Calculated properties

- Sb4Se3 (R-3m, rhombohedral): HSE06+SOC intrinsic electrical conductivity in the a direction divided by the relaxation time at 300 K 2.3 ×10¹⁸ per Ω m s, intrinsic electrical conductivity in the a direction divided by the relaxation time at 600 K 8.3 ×10¹⁸ per Ω m s, intrinsic electrical conductivity in the a direction divided by the relaxation time at 900 K 16 ×10¹⁸ per Ω m s, intrinsic σ/τ along c at 300 K 1.3 ×10¹⁸ per Ω m s, intrinsic σ/τ along c at 600 K 5.0 ×10¹⁸ per Ω m s, intrinsic σ/τ along c at 900 K 10 ×10¹⁸ per Ω m s
- Mg2FeSbO6 (R3, rhombohedral), T = 600 K: r2SCAN+U 50% quantile of the κ_L-weighted phonon frequency distribution 83 cm-1, 90% quantile of the κ_L-weighted phonon frequency distribution 167 cm-1
- NaLa(CO3)2 (Pmc21, orthorhombic): r2SCAN (remark: signs depend on the cell's orientation) linear EO (Pockels) coefficient r42 3.35 pm/V, linear EO (Pockels) coefficient r23 2.97 pm/V, linear EO (Pockels) coefficient r51 -1.26 pm/V, linear EO (Pockels) coefficient r13 -0.87 pm/V, linear EO (Pockels) coefficient r33 -0.48 pm/V
- LaYTeO6 (P-31c): r2SCAN band center of the strongest IR absorption 393 cm-1, highest infrared intensity among the vibrational modes 1601 km/mol, total IR intensity 7505 km/mol, largest ω_LO among the polar modes 709 cm-1
- Zn2CoTa2O8 (C2/c): r2SCAN+U and HSE06 static relative permittivity 17.6
- CsSb(PO4)2 (P-3, trigonal), n-type conduction: r2SCAN+SOC maximum PF/τ at 300 K 4.0 ×10¹⁰ W/(m K² s), maximum PF/τ at 600 K 8.3 ×10¹⁰ W/(m K² s), maximum PF/τ at 900 K 10 ×10¹⁰ W/(m K² s)
- AgMg2GaTe4 (I-42m), electrons: r2SCAN+SOC thermoelectric power at 900 K and a carrier density of 1e+18 cm⁻³ -599 uV/K, thermoelectric power at 900 K and a carrier density of 1e+19 cm⁻³ -402 uV/K, thermoelectric power at 900 K and a carrier density of 1e+20 cm⁻³ -219 uV/K, thermoelectric power at 900 K and a carrier density of 1e+21 cm⁻³ -86 uV/K
- BiGaSe3 (Ama2, orthorhombic): HSE06+SOC intrinsic electrical conductivity in the a direction divided by the relaxation time at 900 K 0.00095 ×10¹⁸ per Ω m s, intrinsic σ/τ along b at 900 K 0.00074 ×10¹⁸ per Ω m s, intrinsic σ/τ along c at 900 K 0.00027 ×10¹⁸ per Ω m s